Relaxed structures from a DFT study of an adlayer of MeCp on Rh(100)

They can include metastable forms and reference structures, such as a clean host or a free molecule. Learned potentials proposed many of the starting structures, and made any amorphous part.

A slab (C6H7Rh80), relaxed in rev-vdW-DF2 with the first 48 atoms held:
93
Lattice="10.7803 0 0 0 10.7803 0 0 0 27.5" pbc="T T F"
Rh 0 0 6
Rh 2.695 0 6
Rh 5.39 0 6
Rh 8.085 0 6
Rh 0 2.695 6
Rh 2.695 2.695 6
Rh 5.39 2.695 6
Rh 8.085 2.695 6
Rh 0 5.39 6
Rh 2.695 5.39 6
Rh 5.39 5.39 6
Rh 8.085 5.39 6
Rh 0 8.085 6
Rh 2.695 8.085 6
Rh 5.39 8.085 6
Rh 8.085 8.085 6
Rh 1.347 1.347 7.906
Rh 4.043 1.347 7.906
Rh 6.738 1.347 7.906
Rh 9.433 1.347 7.906
Rh 1.347 4.043 7.906
Rh 4.043 4.043 7.906
Rh 6.738 4.043 7.906
Rh 9.433 4.043 7.906
Rh 1.347 6.738 7.906
Rh 4.043 6.738 7.906
Rh 6.738 6.738 7.906
Rh 9.433 6.738 7.906
Rh 1.347 9.433 7.906
Rh 4.043 9.433 7.906
Rh 6.738 9.433 7.906
Rh 9.433 9.433 7.906
Rh 0 0 9.811
Rh 2.695 0 9.811
Rh 5.39 0 9.811
Rh 8.085 0 9.811
Rh 0 2.695 9.811
Rh 2.695 2.695 9.811
Rh 5.39 2.695 9.811
Rh 8.085 2.695 9.811
Rh 0 5.39 9.811
Rh 2.695 5.39 9.811
Rh 5.39 5.39 9.811
Rh 8.085 5.39 9.811
Rh 0 8.085 9.811
Rh 2.695 8.085 9.811
Rh 5.39 8.085 9.811
Rh 8.085 8.085 9.811
Rh 1.345 1.347 11.726
Rh 4.039 1.344 11.726
Rh 6.737 1.347 11.731
Rh 9.432 1.351 11.731
Rh 1.343 4.041 11.729
Rh 4.041 4.039 11.734
Rh 6.738 4.047 11.745
Rh 9.421 4.056 11.747
Rh 1.346 6.738 11.73
Rh 4.042 6.737 11.738
Rh 6.744 6.732 11.73
Rh 9.432 6.741 11.747
Rh 1.349 9.435 11.728
Rh 4.042 9.433 11.735
Rh 6.741 9.427 11.741
Rh 9.435 9.432 11.736
Rh 8.087 0.009 13.549
Rh 5.376 2.679 13.549
Rh -0.001 0.003 13.555
Rh 2.695 0 13.555
Rh 5.384 0.009 13.553
Rh 0.001 2.696 13.555
Rh 2.691 2.695 13.553
Rh 8.087 2.674 13.553
Rh 0.018 5.387 13.552
Rh 2.684 5.386 13.55
Rh 5.389 5.393 13.598
Rh 0.022 8.094 13.551
Rh 2.687 8.088 13.551
Rh 5.4 8.066 13.604
Rh 8.084 8.096 13.61
Rh 8.095 5.364 13.677
C 5.864 5.951 15.599
C 5.951 7.429 15.572
C 7.383 7.784 15.609
C 7.238 5.415 15.71
C 8.144 6.541 15.673
H 9.169 6.496 16.041
H 6.942 3.298 16.051
H 5.048 5.465 16.148
H 5.22 8.025 16.133
H 7.727 8.696 16.106
H 8.596 3.875 16.402
C 7.531 4.141 16.453
H 7.256 4.259 17.518

A slab (C6H7Rh80), relaxed in rev-vdW-DF2 with the first 48 atoms held:
93
Lattice="10.7803 0 0 0 10.7803 0 0 0 27.5" pbc="T T F"
Rh 0 0 6
Rh 2.695 0 6
Rh 5.39 0 6
Rh 8.085 0 6
Rh 0 2.695 6
Rh 2.695 2.695 6
Rh 5.39 2.695 6
Rh 8.085 2.695 6
Rh 0 5.39 6
Rh 2.695 5.39 6
Rh 5.39 5.39 6
Rh 8.085 5.39 6
Rh 0 8.085 6
Rh 2.695 8.085 6
Rh 5.39 8.085 6
Rh 8.085 8.085 6
Rh 1.347 1.347 7.906
Rh 4.043 1.347 7.906
Rh 6.738 1.347 7.906
Rh 9.433 1.347 7.906
Rh 1.347 4.043 7.906
Rh 4.043 4.043 7.906
Rh 6.738 4.043 7.906
Rh 9.433 4.043 7.906
Rh 1.347 6.738 7.906
Rh 4.043 6.738 7.906
Rh 6.738 6.738 7.906
Rh 9.433 6.738 7.906
Rh 1.347 9.433 7.906
Rh 4.043 9.433 7.906
Rh 6.738 9.433 7.906
Rh 9.433 9.433 7.906
Rh 0 0 9.811
Rh 2.695 0 9.811
Rh 5.39 0 9.811
Rh 8.085 0 9.811
Rh 0 2.695 9.811
Rh 2.695 2.695 9.811
Rh 5.39 2.695 9.811
Rh 8.085 2.695 9.811
Rh 0 5.39 9.811
Rh 2.695 5.39 9.811
Rh 5.39 5.39 9.811
Rh 8.085 5.39 9.811
Rh 0 8.085 9.811
Rh 2.695 8.085 9.811
Rh 5.39 8.085 9.811
Rh 8.085 8.085 9.811
Rh 1.345 1.347 11.726
Rh 4.04 1.345 11.727
Rh 6.736 1.347 11.731
Rh 9.432 1.35 11.731
Rh 1.344 4.041 11.728
Rh 4.041 4.04 11.734
Rh 6.74 4.047 11.744
Rh 9.424 4.054 11.744
Rh 1.347 6.738 11.729
Rh 4.042 6.738 11.738
Rh 6.744 6.734 11.731
Rh 9.432 6.74 11.747
Rh 1.348 9.435 11.728
Rh 4.042 9.434 11.735
Rh 6.74 9.427 11.742
Rh 9.432 9.429 11.738
Rh 8.086 0.012 13.549
Rh 5.378 2.681 13.549
Rh -0.001 0.002 13.556
Rh 2.694 0 13.555
Rh 5.383 0.011 13.553
Rh 0.001 2.695 13.554
Rh 2.692 2.695 13.553
Rh 8.086 2.676 13.553
Rh 0.02 5.385 13.551
Rh 2.685 5.386 13.55
Rh 5.393 5.394 13.598
Rh 0.023 8.092 13.551
Rh 2.687 8.088 13.551
Rh 5.396 8.068 13.603
Rh 8.089 8.102 13.622
Rh 8.091 5.366 13.661
C 5.901 5.946 15.593
C 5.913 7.426 15.577
C 7.323 7.853 15.619
C 7.303 5.479 15.691
C 8.149 6.658 15.66
H 9.178 6.657 16.019
H 7.114 3.36 16.091
H 5.147 7.982 16.134
H 7.624 8.788 16.099
H 5.117 5.417 16.151
H 8.744 4.022 16.399
C 7.668 4.239 16.463
H 7.406 4.372 17.529

A slab (C6H7Rh80), relaxed in rev-vdW-DF2 with the first 48 atoms held:
93
Lattice="10.7803 0 0 0 10.7803 0 0 0 27.5" pbc="T T F"
Rh 0 0 6
Rh 2.695 0 6
Rh 5.39 0 6
Rh 8.085 0 6
Rh 0 2.695 6
Rh 2.695 2.695 6
Rh 5.39 2.695 6
Rh 8.085 2.695 6
Rh 0 5.39 6
Rh 2.695 5.39 6
Rh 5.39 5.39 6
Rh 8.085 5.39 6
Rh 0 8.085 6
Rh 2.695 8.085 6
Rh 5.39 8.085 6
Rh 8.085 8.085 6
Rh 1.347 1.347 7.906
Rh 4.043 1.347 7.906
Rh 6.738 1.347 7.906
Rh 9.433 1.347 7.906
Rh 1.347 4.043 7.906
Rh 4.043 4.043 7.906
Rh 6.738 4.043 7.906
Rh 9.433 4.043 7.906
Rh 1.347 6.738 7.906
Rh 4.043 6.738 7.906
Rh 6.738 6.738 7.906
Rh 9.433 6.738 7.906
Rh 1.347 9.433 7.906
Rh 4.043 9.433 7.906
Rh 6.738 9.433 7.906
Rh 9.433 9.433 7.906
Rh 0 0 9.811
Rh 2.695 0 9.811
Rh 5.39 0 9.811
Rh 8.085 0 9.811
Rh 0 2.695 9.811
Rh 2.695 2.695 9.811
Rh 5.39 2.695 9.811
Rh 8.085 2.695 9.811
Rh 0 5.39 9.811
Rh 2.695 5.39 9.811
Rh 5.39 5.39 9.811
Rh 8.085 5.39 9.811
Rh 0 8.085 9.811
Rh 2.695 8.085 9.811
Rh 5.39 8.085 9.811
Rh 8.085 8.085 9.811
Rh 1.346 1.348 11.747
Rh 4.042 1.347 11.729
Rh 6.738 1.345 11.738
Rh 9.438 1.345 11.731
Rh 1.347 4.039 11.738
Rh 4.043 4.046 11.727
Rh 6.737 4.044 11.734
Rh 9.436 4.039 11.741
Rh 1.347 6.741 11.73
Rh 4.041 6.74 11.726
Rh 6.735 6.738 11.727
Rh 9.432 6.739 11.73
Rh 1.337 9.444 11.745
Rh 4.04 9.431 11.73
Rh 6.737 9.43 11.734
Rh 9.432 9.438 11.745
Rh 8.077 5.401 13.55
Rh 5.38 10.778 13.55
Rh 8.081 0.01 13.603
Rh 2.715 2.704 13.551
Rh 5.38 2.7 13.551
Rh 8.094 2.687 13.6
Rh 10.775 2.709 13.621
Rh 0.001 5.406 13.551
Rh 2.696 5.391 13.554
Rh 5.389 5.391 13.554
Rh 0 8.069 13.55
Rh 2.694 8.084 13.556
Rh 5.388 8.085 13.555
Rh 8.076 8.07 13.553
Rh 2.717 10.778 13.55
Rh 0.018 10.759 13.656
C 8.509 0.668 15.592
C 8.67 2.139 15.578
C 10.122 2.442 15.65
C 9.853 0.082 15.652
C 0.039 1.152 15.654
H 1.058 1.05 16.031
H 7.669 0.211 16.127
H 7.97 2.764 16.148
H 10.042 9.874 16.074
H 10.125 4.541 16.183
H 0.925 3.736 16.384
C 10.619 3.6 16.48
H 10.386 3.42 17.547

A slab (C6H7Rh80), relaxed in rev-vdW-DF2 with the first 48 atoms held:
93
Lattice="10.7803 0 0 0 10.7803 0 0 0 27.5" pbc="T T F"
Rh 0 0 6
Rh 2.695 0 6
Rh 5.39 0 6
Rh 8.085 0 6
Rh 0 2.695 6
Rh 2.695 2.695 6
Rh 5.39 2.695 6
Rh 8.085 2.695 6
Rh 0 5.39 6
Rh 2.695 5.39 6
Rh 5.39 5.39 6
Rh 8.085 5.39 6
Rh 0 8.085 6
Rh 2.695 8.085 6
Rh 5.39 8.085 6
Rh 8.085 8.085 6
Rh 1.347 1.347 7.906
Rh 4.043 1.347 7.906
Rh 6.738 1.347 7.906
Rh 9.433 1.347 7.906
Rh 1.347 4.043 7.906
Rh 4.043 4.043 7.906
Rh 6.738 4.043 7.906
Rh 9.433 4.043 7.906
Rh 1.347 6.738 7.906
Rh 4.043 6.738 7.906
Rh 6.738 6.738 7.906
Rh 9.433 6.738 7.906
Rh 1.347 9.433 7.906
Rh 4.043 9.433 7.906
Rh 6.738 9.433 7.906
Rh 9.433 9.433 7.906
Rh 0 0 9.811
Rh 2.695 0 9.811
Rh 5.39 0 9.811
Rh 8.085 0 9.811
Rh 0 2.695 9.811
Rh 2.695 2.695 9.811
Rh 5.39 2.695 9.811
Rh 8.085 2.695 9.811
Rh 0 5.39 9.811
Rh 2.695 5.39 9.811
Rh 5.39 5.39 9.811
Rh 8.085 5.39 9.811
Rh 0 8.085 9.811
Rh 2.695 8.085 9.811
Rh 5.39 8.085 9.811
Rh 8.085 8.085 9.811
Rh 1.347 1.346 11.737
Rh 4.043 1.347 11.735
Rh 6.734 1.344 11.727
Rh 9.429 1.345 11.734
Rh 1.341 4.048 11.731
Rh 4.037 4.046 11.741
Rh 6.737 4.041 11.731
Rh 9.436 4.043 11.744
Rh 1.351 6.737 11.746
Rh 4.042 6.74 11.736
Rh 6.741 6.737 11.731
Rh 9.447 6.725 11.747
Rh 1.348 9.432 11.73
Rh 4.045 9.435 11.728
Rh 6.738 9.431 11.726
Rh 9.432 9.428 11.729
Rh 8.069 2.681 13.549
Rh 5.4 5.392 13.549
Rh 5.39 0 13.555
Rh 0.003 2.694 13.598
Rh 2.676 2.705 13.604
Rh 5.399 2.689 13.553
Rh 2.705 5.389 13.61
Rh 8.065 5.392 13.552
Rh 2.704 8.107 13.551
Rh 5.393 8.085 13.555
Rh 8.086 8.086 13.554
Rh 10.777 8.103 13.552
Rh 2.698 10.772 13.551
Rh 8.085 10.776 13.553
Rh 10.776 10.769 13.55
Rh 10.755 5.401 13.678
C 0.562 3.165 15.6
C 2.04 3.259 15.571
C 2.387 4.694 15.609
C 0.02 4.536 15.712
C 1.14 5.448 15.674
H 1.089 6.473 16.045
H 0.081 2.346 16.149
H 2.641 2.532 16.132
H 8.685 4.228 16.057
H 3.296 5.042 16.108
H 9.253 5.886 16.406
C 9.525 4.822 16.457
H 9.647 4.549 17.522

A slab (C6H7Rh80), relaxed in rev-vdW-DF2 with the first 48 atoms held:
93
Lattice="10.7803 0 0 0 10.7803 0 0 0 27.5" pbc="T T F"
Rh 0 0 6
Rh 2.695 0 6
Rh 5.39 0 6
Rh 8.085 0 6
Rh 0 2.695 6
Rh 2.695 2.695 6
Rh 5.39 2.695 6
Rh 8.085 2.695 6
Rh 0 5.39 6
Rh 2.695 5.39 6
Rh 5.39 5.39 6
Rh 8.085 5.39 6
Rh 0 8.085 6
Rh 2.695 8.085 6
Rh 5.39 8.085 6
Rh 8.085 8.085 6
Rh 1.347 1.347 7.906
Rh 4.043 1.347 7.906
Rh 6.738 1.347 7.906
Rh 9.433 1.347 7.906
Rh 1.347 4.043 7.906
Rh 4.043 4.043 7.906
Rh 6.738 4.043 7.906
Rh 9.433 4.043 7.906
Rh 1.347 6.738 7.906
Rh 4.043 6.738 7.906
Rh 6.738 6.738 7.906
Rh 9.433 6.738 7.906
Rh 1.347 9.433 7.906
Rh 4.043 9.433 7.906
Rh 6.738 9.433 7.906
Rh 9.433 9.433 7.906
Rh 0 0 9.811
Rh 2.695 0 9.811
Rh 5.39 0 9.811
Rh 8.085 0 9.811
Rh 0 2.695 9.811
Rh 2.695 2.695 9.811
Rh 5.39 2.695 9.811
Rh 8.085 2.695 9.811
Rh 0 5.39 9.811
Rh 2.695 5.39 9.811
Rh 5.39 5.39 9.811
Rh 8.085 5.39 9.811
Rh 0 8.085 9.811
Rh 2.695 8.085 9.811
Rh 5.39 8.085 9.811
Rh 8.085 8.085 9.811
Rh 1.348 1.346 11.735
Rh 4.043 1.345 11.728
Rh 6.739 1.351 11.738
Rh 9.43 1.354 11.742
Rh 1.349 4.043 11.737
Rh 4.044 4.042 11.729
Rh 6.739 4.04 11.748
Rh 9.427 4.046 11.731
Rh 1.349 6.741 11.734
Rh 4.046 6.74 11.728
Rh 6.747 6.727 11.745
Rh 9.431 6.733 11.744
Rh 1.351 9.435 11.727
Rh 4.045 9.433 11.726
Rh 6.739 9.431 11.731
Rh 9.434 9.433 11.731
Rh 0.013 8.1 13.549
Rh 8.084 10.769 13.549
Rh 2.696 0 13.555
Rh 2.704 2.692 13.55
Rh 5.368 2.688 13.551
Rh 8.083 2.679 13.622
Rh 10.775 2.712 13.603
Rh 2.706 5.394 13.55
Rh 5.371 5.395 13.552
Rh 10.779 5.386 13.598
Rh 2.698 8.086 13.554
Rh 5.39 8.085 13.554
Rh 8.084 8.105 13.553
Rh 0.007 10.769 13.553
Rh 5.391 10.778 13.556
Rh 8.08 5.414 13.662
C 8.85 2.93 15.619
C 10.261 3.354 15.577
C 10.275 4.835 15.593
C 8.026 4.126 15.661
C 8.874 5.303 15.692
H 6.997 4.127 16.02
H 8.549 1.995 16.098
H 0.246 2.798 16.134
H 9.075 7.422 16.089
H 0.279 5.363 16.151
H 7.442 6.77 16.401
C 8.516 6.546 16.463
H 8.78 6.413 17.529

A slab (C12H14Rh80), relaxed in rev-vdW-DF2 with the first 48 atoms held:
106
Lattice="10.7803 0 0 0 10.7803 0 0 0 27.5" pbc="T T F"
Rh 0 0 6
Rh 2.695 0 6
Rh 5.39 0 6
Rh 8.085 0 6
Rh 0 2.695 6
Rh 2.695 2.695 6
Rh 5.39 2.695 6
Rh 8.085 2.695 6
Rh 0 5.39 6
Rh 2.695 5.39 6
Rh 5.39 5.39 6
Rh 8.085 5.39 6
Rh 0 8.085 6
Rh 2.695 8.085 6
Rh 5.39 8.085 6
Rh 8.085 8.085 6
Rh 1.347 1.347 7.906
Rh 4.043 1.347 7.906
Rh 6.738 1.347 7.906
Rh 9.433 1.347 7.906
Rh 1.347 4.043 7.906
Rh 4.043 4.043 7.906
Rh 6.738 4.043 7.906
Rh 9.433 4.043 7.906
Rh 1.347 6.738 7.906
Rh 4.043 6.738 7.906
Rh 6.738 6.738 7.906
Rh 9.433 6.738 7.906
Rh 1.347 9.433 7.906
Rh 4.043 9.433 7.906
Rh 6.738 9.433 7.906
Rh 9.433 9.433 7.906
Rh 0 0 9.811
Rh 2.695 0 9.811
Rh 5.39 0 9.811
Rh 8.085 0 9.811
Rh 0 2.695 9.811
Rh 2.695 2.695 9.811
Rh 5.39 2.695 9.811
Rh 8.085 2.695 9.811
Rh 0 5.39 9.811
Rh 2.695 5.39 9.811
Rh 5.39 5.39 9.811
Rh 8.085 5.39 9.811
Rh 0 8.085 9.811
Rh 2.695 8.085 9.811
Rh 5.39 8.085 9.811
Rh 8.085 8.085 9.811
Rh 1.345 1.343 11.738
Rh 4.023 1.328 11.74
Rh 6.731 1.35 11.724
Rh 9.432 1.355 11.729
Rh 1.341 4.04 11.724
Rh 4.042 4.035 11.729
Rh 6.735 4.047 11.738
Rh 9.413 4.062 11.74
Rh 1.349 6.74 11.735
Rh 4.047 6.737 11.738
Rh 6.747 6.726 11.724
Rh 9.431 6.742 11.746
Rh 1.356 9.444 11.724
Rh 4.041 9.428 11.746
Rh 6.74 9.43 11.735
Rh 9.437 9.433 11.738
Rh 5.406 0.012 13.548
Rh 8.076 0.015 13.542
Rh 2.694 2.718 13.547
Rh 5.376 2.676 13.546
Rh 8.084 2.672 13.547
Rh 10.766 2.714 13.546
Rh 0.016 5.378 13.548
Rh 2.686 5.376 13.542
Rh 10.775 0 13.597
Rh 5.385 5.39 13.597
Rh 0.035 8.11 13.596
Rh 2.682 8.08 13.59
Rh 5.425 8.06 13.596
Rh 8.072 8.091 13.59
Rh 2.712 0.027 13.692
Rh 8.102 5.363 13.693
C 5.828 5.97 15.6
C 5.996 7.443 15.561
C 7.45 7.718 15.595
C 2.062 8.454 15.594
C 0.607 8.728 15.561
C 0.438 10.201 15.6
C 1.776 0.03 15.724
C 7.166 5.361 15.724
C 8.136 6.427 15.681
C 2.746 9.746 15.681
H 1.356 2.132 16.037
H 6.747 3.26 16.038
H 4.981 5.532 16.144
H 9.152 6.323 16.066
H 2.446 7.569 16.114
H 5.315 8.075 16.146
H 10.707 8.095 16.146
H 7.833 8.603 16.114
H 3.762 9.851 16.067
H 10.371 10.638 16.144
H 3.04 1.658 16.391
H 8.431 3.735 16.392
C 1.992 1.329 16.45
C 7.383 4.063 16.451
H 1.726 1.207 17.518
H 7.117 4.185 17.518

A slab (C12H14Rh80), relaxed in rev-vdW-DF2 with the first 48 atoms held:
106
Lattice="10.7803 0 0 0 10.7803 0 0 0 27.5" pbc="T T F"
Rh 0 0 6
Rh 2.695 0 6
Rh 5.39 0 6
Rh 8.085 0 6
Rh 0 2.695 6
Rh 2.695 2.695 6
Rh 5.39 2.695 6
Rh 8.085 2.695 6
Rh 0 5.39 6
Rh 2.695 5.39 6
Rh 5.39 5.39 6
Rh 8.085 5.39 6
Rh 0 8.085 6
Rh 2.695 8.085 6
Rh 5.39 8.085 6
Rh 8.085 8.085 6
Rh 1.347 1.347 7.906
Rh 4.043 1.347 7.906
Rh 6.738 1.347 7.906
Rh 9.433 1.347 7.906
Rh 1.347 4.043 7.906
Rh 4.043 4.043 7.906
Rh 6.738 4.043 7.906
Rh 9.433 4.043 7.906
Rh 1.347 6.738 7.906
Rh 4.043 6.738 7.906
Rh 6.738 6.738 7.906
Rh 9.433 6.738 7.906
Rh 1.347 9.433 7.906
Rh 4.043 9.433 7.906
Rh 6.738 9.433 7.906
Rh 9.433 9.433 7.906
Rh 0 0 9.811
Rh 2.695 0 9.811
Rh 5.39 0 9.811
Rh 8.085 0 9.811
Rh 0 2.695 9.811
Rh 2.695 2.695 9.811
Rh 5.39 2.695 9.811
Rh 8.085 2.695 9.811
Rh 0 5.39 9.811
Rh 2.695 5.39 9.811
Rh 5.39 5.39 9.811
Rh 8.085 5.39 9.811
Rh 0 8.085 9.811
Rh 2.695 8.085 9.811
Rh 5.39 8.085 9.811
Rh 8.085 8.085 9.811
Rh 1.346 1.346 11.739
Rh 4.036 1.347 11.729
Rh 6.742 1.35 11.723
Rh 9.447 1.34 11.74
Rh 1.343 4.04 11.723
Rh 4.049 4.043 11.729
Rh 6.74 4.044 11.739
Rh 9.419 4.051 11.74
Rh 1.344 6.739 11.734
Rh 4.048 6.736 11.744
Rh 6.742 6.729 11.724
Rh 9.424 6.74 11.746
Rh 1.343 9.442 11.724
Rh 4.038 9.435 11.744
Rh 6.741 9.432 11.734
Rh 9.441 9.431 11.746
Rh 5.403 0.013 13.544
Rh 8.068 0.012 13.544
Rh 0 2.72 13.55
Rh 2.703 2.717 13.547
Rh 5.382 2.673 13.547
Rh 8.085 2.67 13.55
Rh 0.017 5.378 13.544
Rh 2.683 5.377 13.544
Rh 2.707 0.001 13.61
Rh 5.379 5.389 13.61
Rh 0.027 8.085 13.598
Rh 2.676 8.105 13.594
Rh 5.41 8.066 13.594
Rh 8.058 8.086 13.598
Rh 10.756 0.022 13.661
Rh 8.11 5.368 13.661
C 5.673 5.995 15.639
C 5.943 7.456 15.569
C 7.412 7.652 15.587
C 0.673 8.52 15.587
C 2.142 8.714 15.569
C 2.413 10.175 15.639
C 1.105 0.061 15.654
C 6.982 5.33 15.654
C 8.028 6.32 15.653
C 0.058 9.852 15.653
H 0.985 1.077 16.032
H 7.103 4.314 16.033
H 9.022 6.15 16.07
H 0.246 7.673 16.138
H 7.838 8.499 16.138
H 9.845 10.023 16.07
H 3.568 5.878 16.162
H 2.773 8.038 16.162
H 5.312 8.132 16.162
H 4.519 10.292 16.161
H 3.617 1.019 16.421
H 4.47 4.369 16.42
C 4.539 5.465 16.484
C 3.548 10.704 16.483
H 4.696 5.743 17.544
H 3.393 10.425 17.543

A slab (C12H14Rh80), relaxed in rev-vdW-DF2 with the first 48 atoms held:
106
Lattice="10.7803 0 0 0 10.7803 0 0 0 27.5" pbc="T T F"
Rh 0 0 6
Rh 2.695 0 6
Rh 5.39 0 6
Rh 8.085 0 6
Rh 0 2.695 6
Rh 2.695 2.695 6
Rh 5.39 2.695 6
Rh 8.085 2.695 6
Rh 0 5.39 6
Rh 2.695 5.39 6
Rh 5.39 5.39 6
Rh 8.085 5.39 6
Rh 0 8.085 6
Rh 2.695 8.085 6
Rh 5.39 8.085 6
Rh 8.085 8.085 6
Rh 1.347 1.347 7.906
Rh 4.043 1.347 7.906
Rh 6.738 1.347 7.906
Rh 9.433 1.347 7.906
Rh 1.347 4.043 7.906
Rh 4.043 4.043 7.906
Rh 6.738 4.043 7.906
Rh 9.433 4.043 7.906
Rh 1.347 6.738 7.906
Rh 4.043 6.738 7.906
Rh 6.738 6.738 7.906
Rh 9.433 6.738 7.906
Rh 1.347 9.433 7.906
Rh 4.043 9.433 7.906
Rh 6.738 9.433 7.906
Rh 9.433 9.433 7.906
Rh 0 0 9.811
Rh 2.695 0 9.811
Rh 5.39 0 9.811
Rh 8.085 0 9.811
Rh 0 2.695 9.811
Rh 2.695 2.695 9.811
Rh 5.39 2.695 9.811
Rh 8.085 2.695 9.811
Rh 0 5.39 9.811
Rh 2.695 5.39 9.811
Rh 5.39 5.39 9.811
Rh 8.085 5.39 9.811
Rh 0 8.085 9.811
Rh 2.695 8.085 9.811
Rh 5.39 8.085 9.811
Rh 8.085 8.085 9.811
Rh 1.346 1.343 11.739
Rh 4.039 1.347 11.725
Rh 9.449 1.336 11.744
Rh 6.742 1.35 11.724
Rh 1.343 4.04 11.724
Rh 4.046 4.043 11.725
Rh 6.739 4.047 11.739
Rh 9.417 4.054 11.744
Rh 1.343 6.74 11.734
Rh 4.043 6.738 11.74
Rh 6.742 6.726 11.724
Rh 9.426 6.74 11.743
Rh 1.343 9.444 11.724
Rh 4.043 9.433 11.74
Rh 6.742 9.431 11.734
Rh 9.439 9.43 11.743
Rh 5.399 0.014 13.545
Rh 8.07 0.011 13.545
Rh 2.706 2.714 13.545
Rh 5.379 2.676 13.545
Rh 8.088 2.671 13.548
Rh 10.778 2.72 13.548
Rh 0.016 5.379 13.545
Rh 2.686 5.376 13.545
Rh 5.382 5.391 13.597
Rh 0.024 8.084 13.591
Rh 2.671 8.107 13.593
Rh 5.414 8.063 13.593
Rh 8.061 8.087 13.591
Rh 2.703 10.779 13.597
Rh 10.764 0.027 13.696
Rh 8.102 5.363 13.695
C 5.807 5.972 15.602
C 5.985 7.443 15.559
C 7.441 7.709 15.592
C 0.641 8.465 15.592
C 2.098 8.726 15.559
C 2.281 10.196 15.602
C 0.95 0.037 15.728
C 7.14 5.355 15.727
C 8.118 6.412 15.684
C 10.748 9.764 15.685
H 1.387 2.137 16.037
H 6.708 3.255 16.04
H 4.955 5.54 16.141
H 9.129 6.302 16.08
H 0.257 7.588 16.125
H 2.773 8.077 16.134
H 5.308 8.089 16.134
H 7.822 8.587 16.124
H 9.738 9.877 16.082
H 3.135 10.626 16.14
H 10.48 1.675 16.393
H 8.395 3.721 16.392
C 0.746 1.34 16.451
C 7.349 4.054 16.452
H 1.011 1.217 17.518
H 7.085 4.178 17.52

A slab (C12H14Rh80), relaxed in rev-vdW-DF2 with the first 48 atoms held:
106
Lattice="10.7803 0 0 0 10.7803 0 0 0 27.5" pbc="T T F"
Rh 0 0 6
Rh 2.695 0 6
Rh 5.39 0 6
Rh 8.085 0 6
Rh 0 2.695 6
Rh 2.695 2.695 6
Rh 5.39 2.695 6
Rh 8.085 2.695 6
Rh 0 5.39 6
Rh 2.695 5.39 6
Rh 5.39 5.39 6
Rh 8.085 5.39 6
Rh 0 8.085 6
Rh 2.695 8.085 6
Rh 5.39 8.085 6
Rh 8.085 8.085 6
Rh 1.347 1.347 7.906
Rh 4.043 1.347 7.906
Rh 6.738 1.347 7.906
Rh 9.433 1.347 7.906
Rh 1.347 4.043 7.906
Rh 4.043 4.043 7.906
Rh 6.738 4.043 7.906
Rh 9.433 4.043 7.906
Rh 1.347 6.738 7.906
Rh 4.043 6.738 7.906
Rh 6.738 6.738 7.906
Rh 9.433 6.738 7.906
Rh 1.347 9.433 7.906
Rh 4.043 9.433 7.906
Rh 6.738 9.433 7.906
Rh 9.433 9.433 7.906
Rh 0 0 9.811
Rh 2.695 0 9.811
Rh 5.39 0 9.811
Rh 8.085 0 9.811
Rh 0 2.695 9.811
Rh 2.695 2.695 9.811
Rh 5.39 2.695 9.811
Rh 8.085 2.695 9.811
Rh 0 5.39 9.811
Rh 2.695 5.39 9.811
Rh 5.39 5.39 9.811
Rh 8.085 5.39 9.811
Rh 0 8.085 9.811
Rh 2.695 8.085 9.811
Rh 5.39 8.085 9.811
Rh 8.085 8.085 9.811
Rh 1.345 1.345 11.739
Rh 4.034 1.343 11.729
Rh 9.444 1.342 11.74
Rh 6.74 1.35 11.724
Rh 1.342 4.041 11.723
Rh 4.045 4.04 11.726
Rh 6.739 4.046 11.739
Rh 9.415 4.055 11.743
Rh 1.345 6.738 11.734
Rh 4.044 6.737 11.739
Rh 6.745 6.726 11.723
Rh 9.429 6.741 11.743
Rh 1.347 9.442 11.724
Rh 4.039 9.434 11.745
Rh 6.742 9.429 11.735
Rh 9.444 9.432 11.745
Rh 5.404 0.012 13.546
Rh 8.07 0.01 13.542
Rh 0 2.72 13.548
Rh 2.699 2.717 13.547
Rh 5.376 2.676 13.545
Rh 8.088 2.67 13.55
Rh 0.017 5.378 13.545
Rh 2.687 5.375 13.544
Rh 2.71 0 13.617
Rh 5.385 5.389 13.595
Rh 0.032 8.085 13.596
Rh 2.679 8.099 13.594
Rh 5.418 8.058 13.595
Rh 8.066 8.085 13.592
Rh 10.755 0.02 13.655
Rh 8.104 5.361 13.694
C 5.825 5.956 15.599
C 5.997 7.428 15.559
C 7.453 7.699 15.594
C 0.676 8.527 15.585
C 2.149 8.694 15.573
C 0.085 9.871 15.647
C 2.445 10.149 15.646
C 1.152 0.059 15.651
C 7.16 5.344 15.727
C 8.134 6.405 15.685
H 1.048 1.079 16.023
H 6.729 3.244 16.028
H 4.975 5.521 16.141
H 9.147 6.298 16.076
H 0.235 7.691 16.141
H 5.319 8.062 16.144
H 7.834 8.579 16.124
H 9.879 10.06 16.073
H 4.556 10.244 16.144
H 2.766 7.997 16.156
H 3.67 0.978 16.428
H 8.418 3.706 16.38
C 7.372 4.04 16.444
C 3.593 10.662 16.482
H 7.111 4.157 17.513
H 3.448 10.374 17.541
